Calculated properties

rhombohedral Si₇CGe₆ (R3), B dopant on a Si site (site 3 of 3), 1/14 substitution by MS2 (remark: doubtful: it includes the strain energy of another functional's geometry) -> substitution energy 0.9 eV
trigonal GeBi₄Te₇ (P3̄m1), Rh dopant on a Bi site (site 2 of 2), 1/16 substitution by HSE06 (remark: doubtful: it includes the strain energy of another functional's geometry) -> substitution energy 0.0 eV
TiGeO4 (P21212), Ga substituting for Ge, 1 in 8 by mBEEF (remark: doubtful: it includes the strain energy of another functional's geometry) -> substitution energy 1.4 eV
tetragonal CaY₂Pd (P4/mmm), Sc dopant on an Y site, 1/16 substitution by r2SCAN -> substitution energy 0.2 eV